First-principles data

Calculations on gaseous Mo(N(CH3)2)Br3 with r2SCAN-D4//ωB97X-D3(BJ) (remark: the singlet is spin-contaminated, so the true gap may be twice this) yield an E(singlet) − E(triplet) of 35.1 kJ mol⁻¹.
Calculations on gaseous IrO(Me-amd)(CO) (Me-amd: N,N'-dimethylacetamidinate) with PW6B95-D3(BJ)//ωB97X-D3(BJ) (remark: the singlet is spin-contaminated, so the true gap may be twice this; strong spin-orbit coupling is left out) yield an E(singlet) − E(triplet) of 25.3 kJ mol⁻¹.
With ωB97M-V//ωB97X-D3(BJ), we obtain for gaseous Pt(HCOO)F5 (remark: the singlet is spin-contaminated, so the true gap may be twice this; strong spin-orbit coupling is left out) an E(singlet) − E(triplet) of 0.7 kJ mol⁻¹.
With PBE0-D3(BJ)//ωB97X-D3(BJ), we obtain for gaseous Pt(OOH)F5 (remark: the singlet is spin-contaminated, so the true gap may be twice this; a species has a lower, rearranged form; strong spin-orbit coupling is left out) an E(singlet) − E(triplet) of 2.1 kJ mol⁻¹.
With ωB97M-V//ωB97X-D3(BJ), we obtain for gaseous RhF3 an E(singlet) − E(triplet) of 29.6 kJ mol⁻¹.
With PBE0-D3(BJ)//ωB97X-D3(BJ), we obtain for gaseous Mo(CH3CH(CH3)O)I3 (remark: the singlet is spin-contaminated, so the true gap may be twice this) an E(singlet) − E(triplet) of 32.0 kJ mol⁻¹.